Simulation summary

crystal & space group & functional & result \\
\hline
orthorhombic Na3PO4 (trisodium phosphate) & No. 31 & r2SCAN & electron m* (∥ b) 0.51 mₑ; effective electron mass in the a direction 0.53 mₑ; electron effective mass along c 0.54 mₑ \\
monoclinic Cu3B2P2O9(HPO4)(OH)2 & No. 9 & r2SCAN & effective electron mass in the a direction 2.6 mₑ \\